Computed values

| compound | symmetry | system | functional | calculated widest gap near the Fermi level [eV] | calculated gap between filled and empty levels [eV] |
|---|---|---|---|---|---|
| monoclinic Ga2SeS | Cm | neutral gallium monovacancy (site 6 of 6), 36-atom host supercell | rVV10 | 0.931 | 0.000 |
| cubic Ba2NbIrO6 | Fm-3m | strontium on the barium site, 1/8 substitution | r2SCAN | 1.634 | 1.634 |